{"compound": "CdTlIBr2", "space_group": "I4/mcm, #140", "method": "HSE06 hybrid DFT", "calculated band gap [eV]": 2.25}